| crystal | case | method | remark | Arrhenius activation energy of the reaction from the adsorbed state (250 °C) [eV] | log10 of the prefactor of the reaction from the adsorbed state in s⁻¹ (250 °C) | log10 of the rate constant of the reaction from the adsorbed state in s⁻¹ (250 °C) | log10 of the reverse rate constant in s⁻¹ (250 °C) | log10 of the forward rate per site in s⁻¹, ignoring the reverse reaction (250 °C) |
|---|---|---|---|---|---|---|---|---|
| dehydrated a-SiO2 (1.4 free OH nm⁻², strained and exposed Si) | reaction O-H* + Ru(tmm)(CO)3 → O-Ru(CO)3(tmm·H)* (Ru(tmm)(CO)3 = tricarbonyl(trimethylenemethane)ruthenium), 1.45 nm² surface unit cell, gas-phase pressure of 10 Pa | transition-state theory on r²SCAN+rVV10 | this method missed its lab check on sticking probabilities; a lower path may exist; one patch of a glass that a learned potential made; the saddle covers only part of the step; the saddle may be that of another motion; the slab has a lower form | 0.87 | 12.7 | 4.3 | 3.1 | -3.5 |